formula  functional  spin moment of O [μB]
CaC2-type potassium hyperoxide  r2SCAN0  0.32